GaInS2Se (space group Cm) by DD-RSH-CAM → calculated band gap 1.78 eV
D0a Ni3Ta by HSE06 hybrid DFT → calculated band gap 0.00 eV